Calculated properties

crystal, case, method, remark, result
amorphous Ga-Zn oxide (Ga:Zn = 1:5), "O atom (of a hydroxyl; neighbours Zn at 1.94 Å (which has 4 O), Zn at 2.01 Å (4 O), Zn at 2.10 Å (4 O); H at 0.994 Å; 0.99 Å from the defect) at interstitial H (charge +1; as a hydroxyl; nearest metals Zn at 2.5 Å, Ga at 2.5 Å, Zn at 2.5 Å, Zn at 2.6 Å and Zn at 2.7 Å)", DFT-r2SCAN, "not checked against measurements; a learned potential made the glass; without the cell's charged background, about 0.2 eV higher per unit of positive charge; with the core hole its sign may differ", initial-state O 1s core-level binding energy shift relative to the O average in the defect-free film 0.42 eV; initial-state O 1s core-level binding energy shift relative to the same atom in the defect-free structure 0.67 eV
α-cristobalite SiO2(101) with 4.9 single silanols per nm², "band of the O-H stretch of weakly hydrogen-bonded OH bonded to Si (the lower in wavenumber of 2 such; one mode per cell) at the reacting site before the step O-HfI3* + NH3 → O-HfI2(NH2)* + HI (earlier: HfI4 binds at O-H and loses I as HI), 1.6 nm² cell", r²SCAN+rVV10, such values missed their lab check in r2SCAN+rVV10; rough for a hydrogen-bonded group, anharmonic vibrational frequency in the Morse approximation 3393 cm⁻¹